DFT results

r2SCAN predicts that an H atom (neighbours Ga at 1.63 Å (which has 3 O), Zn at 1.83 Å (4 O); nearest O at 2.58 and 2.66 Å) at an O vacancy holding two H (charge +2; as one H on metal and a hydroxyl; the missing O was bonded to 1 In, 1 Ga and 1 Zn; nearest metals Zn at 1.9 Å, Ga at 2.0 Å, In at 2.5 Å, Ga at 2.7 Å and Ga at 3.1 Å) in am-InGaZnO$_{4}$ (remark: such values missed their lab check, which had only other elements; a learned potential made the glass) has a ²H quadrupole coupling constant C_Q of 0.055 MHz and a η$_{Q}$ of 0.53.
harmonic transition-state theory on r²SCAN+rVV10//rev-vdW-DF2 predicts that the reaction O2* → 2 O* on Ir(111) precovered with 1.9 (MeCp) per nm² (1.61 nm² cell) (remark: the same calculation in rev-vdW-DF2 missed its lab check on clean surfaces' barriers; any barrier to entering the layer is left out) has a decadic logarithm of the reactive sticking coefficient at 300 °C in the absence of blocking by the layer of 0.0.
rev-vdW-DF2 gives the reaction CH3C(CH2)(O)C(CH2)CH2* → CH3C(CH2)(O)C(CH)CH2* + H* on Ru(10-11) a d(C–H) at the transition state for the bond being cleaved of 1.65 Å, a ν‡ (magnitude of the imaginary frequency, fixed slab) of 874 1/cm, a net charge on the adsorbate at the saddle point (Bader partitioning) of -1.13 e and a ΔZPE‡ (forward) of -0.12 eV.
r²SCAN-D4//PBE0-D3(BJ) predicts that the gas-phase reaction In(OAc) → In + OAc (remark: not checked against measurements; spin-orbit coupling is treated only roughly) has a bond dissociation enthalpy at 298 K of 397.4 kJ/mol.